{"formula": "ZrNbSb", "sg": "I4/mmm", "case": "-1% (100) biaxial strain", "xc": "r2SCAN", "D(E) averaged from about 0.2 eV below to about 0.2 eV above EF [states/eV per atom]": 0.516, "elastic strain energy [meV/atom]": 1.951, "average of the two in-plane principal stresses (tension taken as positive) [GPa]": -1.442}
{"formula": "V2Ta", "sg": "P-3m1", "xc": "HISS+SOC", "D(E) averaged from about 0.2 eV below to about 0.2 eV above EF [states/eV per atom]": 1.049, "average Fermi velocity [10⁵ m/s]": 3.113}
{"formula": "Y3ZrSn2", "sg": "P-4m2", "case": "constrained to the Sc3ZrSn2 lattice", "xc": "LDA", "D(E) averaged from about 0.2 eV below to about 0.2 eV above EF [states/eV per atom]": 0.781}
{"formula": "ScRhIr2", "sg": "P4/mmm", "xc": "LDA", "D(E) averaged from about 0.2 eV below to about 0.2 eV above EF [states/eV per atom]": 0.955, "average Fermi velocity [10⁵ m/s]": 4.197}
{"formula": "Pb2Si3C4Ge", "sg": "R3m", "case": "under 6 GPa", "xc": "HSE06", "D(E) averaged from about 0.2 eV below to about 0.2 eV above EF [states/eV per atom]": 0.085}
{"formula": "Sr2IrRuFe2Ge4", "sg": "C222", "xc": "HSE06", "D(E) averaged from about 0.2 eV below to about 0.2 eV above EF [states/eV per atom]": 0.337, "spin polarisation near the Fermi level [%]": 25.15, "largest atomic spin magnetic moment [μB]": 3.203}
{"formula": "BaRuFeS6", "sg": "P-6m2", "xc": "rMS-RPBEl", "D(E) averaged from about 0.2 eV below to about 0.2 eV above EF [states/eV per atom]": 0.263}
{"formula": "SnGeSi", "sg": "P3m1", "case": "+2% (0001) biaxial strain", "xc": "PBEsol", "D(E) averaged from about 0.2 eV below to about 0.2 eV above EF [states/eV per atom]": 0.052, "elastic strain energy [meV/atom]": 8.598, "average of the two in-plane principal stresses (tension taken as positive) [GPa]": 2.612}
{"formula": "MgY3C", "sg": "Pm-3m", "case": "+3% uniaxial deformation along [110], cell otherwise fixed", "xc": "r2SCAN-L", "D(E) averaged from about 0.2 eV below to about 0.2 eV above EF [states/eV per atom]": 1.257, "elastic strain energy [meV/atom]": 7.536, "uniaxial stress (tension positive) [GPa]": 3.571}
{"formula": "Ti3Cu2", "sg": "I4/mmm", "case": "under 4 GPa", "xc": "r2SCAN", "D(E) averaged from about 0.2 eV below to about 0.2 eV above EF [states/eV per atom]": 0.999}
{"formula": "ZrTiBSe", "sg": "R3m", "xc": "HSE06", "D(E) averaged from about 0.2 eV below to about 0.2 eV above EF [states/eV per atom]": 0.368, "average Fermi velocity [10⁵ m/s]": 4.724}
{"formula": "Sr2PdPtGe6", "sg": "Amm2", "xc": "PBEsol", "D(E) averaged from about 0.2 eV below to about 0.2 eV above EF [states/eV per atom]": 0.359, "polycrystalline shear modulus in the Voigt-Reuss-Hill approximation [GPa]": 32.01, "Young's modulus (Voigt–Reuss–Hill average) [GPa]": 85.43, "νH": 0.334, "longitudinal sound velocity vl (polycrystalline) [km/s]": 4.144, "shear sound speed (polycrystalline) [km/s]": 2.067}
{"formula": "Sc3GeTe2", "sg": "P-3m1", "case": "constrained to the Y3GeTe2 lattice", "xc": "HISS+SOC", "D(E) averaged from about 0.2 eV below to about 0.2 eV above EF [states/eV per atom]": 0.451}
{"formula": "MgScIrPt", "sg": "P4mm", "xc": "LDA", "D(E) averaged from about 0.2 eV below to about 0.2 eV above EF [states/eV per atom]": 0.277}
{"formula": "TiTe3", "sg": "P2_1/m", "case": "under 8 GPa", "xc": "HSE06+D3(BJ)", "D(E) averaged from about 0.2 eV below to about 0.2 eV above EF [states/eV per atom]": 0.233}
{"formula": "Ga3AlNAs3", "sg": "Amm2", "xc": "LDA", "D(E) averaged from about 0.2 eV below to about 0.2 eV above EF [states/eV per atom]": 0.119}